Formula; Space group; experiment; Theory; Result
ZrSnGe; Cmcm, #63; -; r²SCAN; "mass per unit volume 7.20 g/cm³; ΔE vs. competing phases 108 meV/atom; cohesive energy Ec 4.75 eV atom⁻¹; electronic DOS g(EF) 0.42 per eV per atom"
Mg₇VO₈; R-3m, #166; -; r²SCAN+U; "mass per unit volume 3.86 g/cm³; ΔE vs. competing phases 0 meV/atom"
Zn₂InCrS₅; P3m1, #156; -; r²SCAN+rVV10; "mass per unit volume 4.28 g/cm³; ΔE vs. competing phases 51 meV/atom; cohesive energy Ec 3.71 eV atom⁻¹"
Ti₂MoAs₅; Cm, #8; -; r²SCAN+rVV10; "mass per unit volume 6.73 g/cm³; ΔE vs. competing phases 98 meV/atom; cohesive energy Ec 4.47 eV atom⁻¹; electronic DOS g(EF) 0.07 per eV per atom"
Ti₆CuGa; I4/mmm, #139; -; r²SCAN; "mass per unit volume 5.44 g/cm³; ΔE vs. competing phases 17 meV/atom; cohesive energy Ec 4.55 eV atom⁻¹; electronic DOS g(EF) 0.68 per eV per atom"
CrTiF₈; P-1, #2; -; r²SCAN+U+rVV10; "mass per unit volume 3.37 g/cm³; ΔE vs. competing phases 7 meV/atom"
Na2VMnH6; Fm-3m; -; r²SCAN; "mass per unit volume 2.54 g/cm³; ΔE vs. competing phases 22 meV/atom; cohesive energy Ec 2.62 eV atom⁻¹"
MnSi₂B₁₂; Pnma, #62; -; r²SCAN; "mass per unit volume 2.86 g/cm³; ΔE vs. competing phases 14 meV/atom; cohesive energy Ec 5.88 eV atom⁻¹"
CoNi₂Cu; P4/mmm, #123; -; r²SCAN; "mass per unit volume 9.11 g/cm³; ΔE vs. competing phases 74 meV/atom; cohesive energy Ec 4.42 eV atom⁻¹; electronic DOS g(EF) 0.64 per eV per atom"
CrSnSeO4; P1; -; r²SCAN+U+rVV10; "mass per unit volume 5.49 g/cm³; ΔE vs. competing phases 65 meV/atom"
β-manganese tetraborate; -; -; r²SCAN+U; "mass per unit volume 3.71 g/cm³; ΔE vs. competing phases 31 meV/atom"
ordered Hf₀.₅Ti₀.₅Mn₂; F-43m, #216; -; GGA-PBEsol; "mass per unit volume 9.55 g/cm³; ΔE vs. competing phases 20 meV/atom; electronic DOS g(EF) 1.02 per eV per atom"
LiSi2N3; Cc; -; r²SCAN; "mass per unit volume 3.06 g/cm³; ΔE vs. competing phases 59 meV/atom; cohesive energy Ec 5.48 eV atom⁻¹"
ZnAl₂SiO₆; P2/c, #13; -; r²SCAN; "mass per unit volume 4.31 g/cm³; ΔE vs. competing phases 63 meV/atom; cohesive energy Ec 5.91 eV atom⁻¹"
Fe₂TcO₅; C2/c, #15; -; r²SCAN+U; "mass per unit volume 5.60 g/cm³; ΔE vs. competing phases 19 meV/atom"
Pd₃Si; Pnma, #62; density 10.12 g/cm³ (cementite (D011), calculated from X-ray cell); r²SCAN; "mass per unit volume 9.94 g/cm³; ΔE vs. competing phases -52 meV/atom; cohesive energy Ec 4.85 eV atom⁻¹; electronic DOS g(EF) 0.20 per eV per atom"